{"formula": "Al3V (vanadium trialuminide)", "sg": "I4/mmm", "case": "D0_22 phase at stoichiometry", "xc": "r²SCAN + transition-state theory with r²SCAN vibrations", "remark": "this method missed its lab check on diffusion in compounds; uses lower magnetic states in which it wasn't relaxed; a lower path may exist", "local Arrhenius slope −kB ∂ln D/∂(1/T) at 300 °C for net-transport, non-tracer D of V within the basal plane [eV]": 4.21, "base-10 logarithm of the in-plane (basal) diffusion coefficient of V for net transport rather than tracer motion, in cm²/s, at 100 °C": -57.0, "base-10 logarithm of the in-plane (basal) diffusion coefficient of V for net transport rather than tracer motion, in cm²/s, at 300 °C": -37.2, "base-10 logarithm of the in-plane (basal) diffusion coefficient of V for net transport rather than tracer motion, in cm²/s, at 400 °C": -31.7, "in-plane (basal) D0 for net mass transport of V, non-tracer [cm²/s]": 0.7, "activation volume for net-transport (non-tracer) diffusion of V in the basal plane [atomic volumes]": 1.61}
{"formula": "VSi2 (vanadium disilicide)", "sg": "P6_222", "case": "V excess of 0.2 at.%", "xc": "RPBE + transition-state theory with r²SCAN vibrations", "remark": "the same calculation in r2SCAN missed its lab check on diffusion in compounds; leaves out a mechanism that could be faster; a lower path may exist", "local Arrhenius slope −kB ∂ln D/∂(1/T) at 300 °C for net-transport, non-tracer D of V within the basal plane [eV]": 5.31, "base-10 logarithm of the in-plane (basal) diffusion coefficient of V for net transport rather than tracer motion, in cm²/s, at 100 °C": -72.2, "base-10 logarithm of the in-plane (basal) diffusion coefficient of V for net transport rather than tracer motion, in cm²/s, at 300 °C": -47.2, "base-10 logarithm of the in-plane (basal) diffusion coefficient of V for net transport rather than tracer motion, in cm²/s, at 400 °C": -40.2}